First-principles data

Compound, Space group, Case, Method, Remark, Lattice thermal conductivity at 200 K [W/(m K)], Lattice thermal conductivity at 400 K [W/(m K)], Lattice thermal conductivity at 600 K [W/(m K)]
rutile SnO2, -, "phosphorus-for-tin substitution, defect charge +1, conc. 1E20 cm-3, w/o free-carrier scattering, directional avg.", HSE06 (partly with r2SCAN force constants) + T-matrix and Boltzmann transport, the same calculation in r2SCAN missed its lab check on dopants that give free carriers; the defect's scattering is probably a little low, 54.6, 27.3, 18.3
zinc-blende BP, -, "beryllium-for-boron substitution, q = -1, defect density 1×10²⁰ cm⁻³, without phonon-carrier scattering", PBEsol (partly with r2SCAN force constants) + T-matrix and Boltzmann transport, the same calculation in r2SCAN missed its lab check on dopants that give free carriers, 591, 247, 161
diamond cubic Si, "Fd-3m, no. 227", "boron on a lattice site, q = -1, defect density 1×10²⁰ cm⁻³, without phonon-carrier scattering", HSE06 (partly with r2SCAN force constants) + T-matrix and Boltzmann transport, the same calculation in r2SCAN missed its lab check on dopants that give free carriers, 229, 98.9, 63.7
monoclinic HfO2, P21/c, "V on Hf's site, charge +1, no free-carrier scattering, 1e20 defects/cm³, averaged over directions", HSE06 (partly with r2SCAN force constants) + T-matrix and Boltzmann transport, the same calculation in r2SCAN missed its lab check on dopants that give free carriers; the defect's scattering is probably a little low; the host's anharmonic force constants fit less well than usual, 13.5, 7.62, 5.49